Calculated properties

Crystal	System	Theory	Remark	Adsorption energy E$_{ads}$ (negative = exothermic) [eV]
bis(N,N'-diisopropylacetamidinato)magnesium adsorbed on α-cristobalite SiO2(101) with 4.9 single silanols per nm²	molecular adsorbate, areal density 0.61 nm⁻²	rev-vdW-DF2//r²SCAN+rVV10	the same calculation in r2SCAN+rVV10 missed its lab check; at best metastable, as a reacted form is lower in r2SCAN+rVV10	-1.39